DFT results

We ran r2SCAN ΔSCF on an O atom (of a hydroxyl; neighbours Ga at 2.01 Å (which has 5 O), Ga at 2.11 Å (5 O), Zn at 2.19 Å (4 O); H at 0.967 Å; 0.97 Å from the defect) at interstitial H (charge -1; as a hydroxyl; nearest metals Ga at 2.5 Å, Zn at 2.6 Å, Ga at 2.7 Å, Zn at 2.8 Å and Ga at 3.0 Å) in non-crystalline Ga-Zn oxide of metal composition Ga:Zn = 5:1 (remark: a learned potential made the glass; metals trap two of the electrons; without the cell's charged background, about 0.2 eV higher per unit of positive charge) and found that its core-level O 1s binding-energy shift (relative to its element's mean in the defect-free film) is 0.75 eV.

We ran HSE06 ΔSCF on r2SCAN geometries on an O atom (neighbours Ga at 1.78 Å (which has 4 O), Zn at 1.98 Å (4 O), In at 2.08 Å (6 O); 3.25 Å from the defect) at an O vacancy with one H 3.4 Å away (charge -1; as H on metal; the missing O was bonded to 2 Ga and 2 Zn; the metals nearest to the vacant site are Zn at 1.3 Å, Zn at 1.6 Å, Ga at 2.3 Å, In at 2.8 Å and Ga at 3.2 Å) in amorphous InGaZnO4 (cooled at 3 K/ps) (remark: not checked against measurements; a learned potential made the glass; it may ionize in a larger cell; metals trap two of the electrons, and in HSE06 such forms are almost never as stable as charge +1; without the cell's charged background, about 0.2 eV higher per unit of positive charge) and found that its core-level O 1s binding-energy shift (relative to its element's mean in the defect-free film) is -0.56 eV.

We ran PBEsol ΔSCF on r2SCAN geometries on the titanium-vacancy pair (Ti_Hf–Va_Hf) in hafnon (hafnium(IV) silicate) (charge -2, atom: O with 1 O at 1.49 Å and 1 Si at 1.70 Å, 1.8 Å from the defect) (remark: such values missed their lab check; less sure, as charge may have moved towards the hole) and found that its core-level O 1s binding-energy shift (relative to the perfect crystal) is 1.12 eV.

When an O atom (neighbours Ga at 1.82 Å (which has 4 O), In at 2.11 Å (5 O), In at 2.18 Å (5 O); 3.09 Å from the defect) at an O vacancy (charge 0; the missing O was bonded to 2 In and 1 Ga; nearest metals Zn at 1.5 Å, Ga at 1.8 Å, In at 2.2 Å, In at 2.4 Å and In at 3.7 Å) in amorphous In-Ga-Zn oxide (In:Ga:Zn = 1:2:1) is calculated with HSE06 ΔSCF on r2SCAN geometries (remark: not checked against measurements; a learned potential made the glass), the core-level O 1s binding-energy shift (relative to its element's mean in the defect-free film) is 0.02 eV.